Crystal; Case; Functional; Remark; Result
gaseous RuH(OOSi(OSiH3)3)(tmm)(CO)2; tmm: trimethylenemethane; ωB97X-D3(BJ); a species has a lower, rearranged form; dipole moment 5.32 D
bare, distorted (100) surface of cubic TaN; Cl atom (bonded to Ta of the surface) of reacted SiHCl3 (split into Cl2HSi (on Ta) and Cl (on Ta)), adsorbate coverage of 0.65 per nm²; r2SCAN ΔSCF on r2SCAN+rVV10 geometries; "not checked against measurements; the thin slab distorts; the surface is metastable, as it has a lower form; the slab is probably too thin, so it may be 0.4 eV off; other products may be lower"; "core-level Cl 2p3/2 binding-energy shift (relative to Cl bonded to Si in gaseous SiHCl3, after adding the adsorbate-free surface's work function) -4.82 eV; initial-state part of the Cl 2p3/2 shift (relative to Cl bonded to Si in gaseous SiHCl3, after adding the adsorbate-free surface's work function) -2.20 eV; final-state (screening) part of the Cl 2p3/2 shift (relative to Cl bonded to Si in gaseous SiHCl3, after adding the adsorbate-free surface's work function) -2.62 eV"